Task: estimate the r2SCAN meta-GGA result for FeIr3 (I4/mmm).
Answer: anisotropy field μ0H_A (self-consistent r2SCAN) -43.6 T, magnetic hardness parameter κ (self-consistent r2SCAN) 0.00, self-consistent r2SCAN energy-product limit 0 kJ/m³ and magnetisation μ_0M computed with the r²SCAN functional 0.74 T